First-principles data

Mo monomer on Cu(100) with a quarter of the first-layer atoms replaced by Ga by PBEsol (remark: not checked against measurements; the adatom is metastable, as it's lower once it enters or rearranges the surface; the added element's arrangement is assumed) => hopping diffusion barrier E_hop along the lowest-barrier direction 0.630 eV, activation barrier for atomic exchange between the adatom and the surface layer 0.471 eV
Mo monomer on Ru(0001) with a quarter of the first-layer atoms replaced by Ti by RPBE (remark: not checked against measurements; the added element's arrangement is assumed) => hopping diffusion barrier E_hop along the lowest-barrier direction 1.484 eV